Within r2SCAN, orthorhombic ZrRuP is found to have an enthalpy of formation of -1.22 eV atom⁻¹.
Within r2SCAN, LuCr2Si2 in I4/mmm (no spin) is found to have an enthalpy of formation of -0.31 eV atom⁻¹.
NiB7P9 in P3m1, no. 156 was studied in r2SCAN, where its enthalpy of formation equals -0.40 eV atom⁻¹.
Within rev-vdW-DF2, Si3I3Cl5 in P1 is found to have an enthalpy of formation of -0.70 eV atom⁻¹.
Within r2SCAN, Li2Pb2CuB4O10 in C2/c, no. 15 is found to have an enthalpy of formation of -2.13 eV atom⁻¹.
MgZrBr3Cl3 in P-31m was studied in PBE, where its enthalpy of formation equals -1.59 eV atom⁻¹.
Within r2SCAN+rVV10, WTe2 in R3m is found to have an enthalpy of formation of -0.08 eV atom⁻¹. Experiment gives WTe2 (Pmn21) a formation enthalpy of -38 kJ/mol, or -0.131 eV/atom (single crystal, 298.15 K, fluorine combustion calorimetry).
MnCoAs in Pnma, no. 62 was studied in r2SCAN, where its enthalpy of formation equals -0.29 eV atom⁻¹.
Within r2SCAN, Ca3SnS4 in Pmn21 is found to have an enthalpy of formation of -1.94 eV atom⁻¹.
Mn2Cl5 in Cc, no. 9 was studied in r2SCAN+U+rVV10, where its enthalpy of formation equals -1.37 eV atom⁻¹.
Within HSEsol, Cs3Sn3SiCl13 in Pm, no. 6 is found to have an enthalpy of formation of -1.48 eV atom⁻¹.
Within r2SCAN+rVV10, elpasolite K2LiScF6 in Fm-3m is found to have an enthalpy of formation of -3.65 eV atom⁻¹.